Calculated properties

We ran DFT (r2SCAN) on an O atom (bonded to 4 Zn; 3.90 Å from the defect) at an O vacancy holding two H (charge +2; as one H on metal and a hydroxyl; the missing O was bonded to 3 In; nearest metals In at 2.1 Å, In at 2.2 Å, In at 2.9 Å, Zn at 3.5 Å and In at 3.6 Å) in amorphous In-Zn-O with In:Zn = 1:5 (remark: not checked against measurements; a learned potential made the glass; without the cell's charged background, about 0.2 eV higher per unit of positive charge; with the core hole its sign may differ) and found that its initial-state O 1s core-level shift (CLS) from the mean O binding energy in the defect-free film is 0.14 eV and its initial-state oxygen 1s core-electron binding energy minus that of the same atom without the defect is 0.18 eV.